Computed values

rev-vdW-DF2 predicts that an ordered monolayer of the thiol C8H18S (R-SH → RS* + H*, R = octyl, H* on a surface anion) on clean (110) facet of RuO2 (coverage 5.1 molecules nm⁻², 2 per surface cell) (remark: r2SCAN+rVV10's magnetism here may be an artefact; a packing that reacted further is lower, so the layer may not last; without spin, though the layer may be magnetic) has a number of gauche defects in the tails of 0 per cell, a number of adsorbate–surface bonds averaged over the molecules of 1 per molecule and an average S–Ru bond length (molecule–surface) of 2.32 angstrom.
rev-vdW-DF2 predicts that an ordered monolayer of the phosphonic acid C10H6F17O3P (R-PO(OH)2 → RPO3H* + H*, R = 1H,1H,2H,2H-perfluorodecyl, H* on a surface anion) on adsorbate-free rutile-type TiO2(110) (coverage 2.61 molecules nm⁻², 1 per surface cell) (remark: sensitive to the slab's thickness) has a number of gauche defects in the tails of 0 per cell, a number of adsorbate–surface bonds averaged over the molecules of 2 per molecule and an average O–Ti bond length (molecule–surface) of 2.04 angstrom.
rev-vdW-DF2 gives an ordered monolayer of the amine C4H11N (R-NH2 → RNH2*, R = butyl) on clean (100) facet of MgO (coverage 3.79 molecules nm⁻², 1 per surface cell) a number of gauche defects in the tails of 0 per cell, a number of adsorbate–surface bonds averaged over the molecules of 1 per molecule and an adsorbate nitrogen to surface magnesium bond length of 2.29 angstrom.
rev-vdW-DF2 predicts that an ordered monolayer of the phosphonic acid C18H39O3P (R-PO(OH)2 → RPO3* + H2, R = octadecyl) on bare Ir(111) substrate (coverage 5.24 molecules nm⁻², 1 per surface cell) has a number of gauche defects in the tails of 0 per cell, a number of adsorbate–surface bonds averaged over the molecules of 3 per molecule and an average O–Ir bond length (molecule–surface) of 2.06 angstrom.
rev-vdW-DF2 predicts that an ordered monolayer of the carboxylic acid C7H5F9O2 (R-COOH → RCOO* + ½ H2, R = 1H,1H,2H,2H-perfluorohexyl) on bare TiN(100) (3.2 molecules per nm², 2 per cell) has a number of gauche defects in the tails of 0 per cell, a number of adsorbate–surface bonds averaged over the molecules of 2 per molecule and an average O–Ti bond length (molecule–surface) of 2.08 angstrom.
rev-vdW-DF2 gives an ordered monolayer of the amine C4H11N (R-NH2 → RNH2*, R = butyl) on clean (100) facet of ZrN (coverage 3.18 molecules nm⁻², 1 per surface cell) a number of gauche defects in the tails of 0 per cell, a number of adsorbate–surface bonds averaged over the molecules of 1 per molecule and an adsorbate nitrogen to surface zirconium bond length of 2.46 angstrom.